First-principles data

1. CuAl2SbSe2 [#119]: MS-B86bl computed direct gap Eg,dir 0.435 eV
2. BaSiO3 [P212121], at 6 GPa: PBEsol effective mass of electrons 0.41 m₀
3. PdGe4 [#152]: r2SCAN atomic volume 18.2 Å3/atom
4. La2AlTe [#166]: HSE06 formation energy per atom -1.03 eV atom⁻¹
5. Ga7NP6 [R3m]: r2SCAN length of lattice vector a 3.774 Å, cell parameter along the c axis 64.55 Å, mass density 4.303 g/cm^3, avg. NN distance rNN 2.270 Å
6. Au6ZnGa [#47]: LDA D(E) averaged from about 0.4 eV below to about 0.4 eV above EF 0.285 states/eV per atom
7. MgZr3N4 [Pm-3m]: rSCAN atomic volume 11.6 Å3/atom
8. Ti3RuZn2 [#123], under uniaxial strain of +2% in the [001] direction: r2SCAN atomic volume 15.1 Å3/atom
9. zircon LuVO4, under biaxial strain of +3% in the (001) plane: r2SCAN direction-averaged hole mass mh (harmonic mean) 4.650 m₀, strain energy 16.52 meV atom⁻¹, mean in-plane stress σ∥ (positive = tensile) 6.966 GPa
10. CdHg3Zn4Se8 [#156]: PBEsol elastic stiffness constant C44 17.07 GPa, Poisson's ratio (Hill) 0.347, polycrystalline P-wave velocity 3.531 km/s, S-wave velocity of the polycrystalline material 1.710 km/s, Debye temperature from elastic constants 194.6 K
11. Ni2Cu2Al3 [#107], (001) in-plane biaxial strain of +2.4%, no out-of-plane cell relaxation: HSE06 computed energy gap 0.00 eV
12. HfZr2PtAu2Al3 [#38]: r2SCAN distance from zirconium to the furthest atom in its first coordination sphere 3.548 Å
13. Nb6CuAsP [#174]: r²SCAN+SOC atomic volume 16.5 Å3/atom
14. USb2 [#62]: MACE-MPA-0 (machine-learned potential) formation energy per atom -0.23 eV atom⁻¹ [measured: USb2 (P4/nmm): formation enthalpy = -176 kJ/mol (298 K)]
15. Mg2Zn3SeSTe3 [#20]: PET-OMAD-S+D3(BJ) (machine-learned potential) (remark: without LO-TO splitting) maximum zone-center phonon frequency (no LO-TO splitting) 329 cm-1
16. Y2Au3Si [#25], under biaxial strain of +0.5% in the (100) plane: MS-PBEl computed energy gap 0.00 eV
17. ScAuPd [#123]: optB88-vdW atomic volume 17.8 Å3/atom
18. PbHfO3 [#194]: PBEsol effective mass of electrons 0.45 m₀
19. VMoNi8 [#83], under uniaxial strain of -1.6% in the [100] direction: PBEsol atomic volume 10.9 Å3/atom
20. FeCo2Ir2ZnGa2 [#74]: PBEsol+DMFT computed energy gap 0.00 eV
21. Tl3AgH4 [#44], same cell size and shape as Cs3AgH4: HLE16 direction-averaged hole mass mh (harmonic mean) 0.917 m₀
22. Mg2CdZnS4 [P3m1], P3m1 order with 10% unlike pairs: HSE06+BSE index of refraction n at a wavelength of 589 nm accounting for electron-hole attraction 2.398
23. MgTaAg6 [#123]: SevenNet-0 (machine-learned potential) lowest optical-branch frequency at the BZ center (negative for an imaginary mode) 72.93 cm-1
24. AgIn3Sb2Te2 [#115]: r2SCAN lowest optical-branch frequency at the BZ center (negative for an imaginary mode) 28.46 cm-1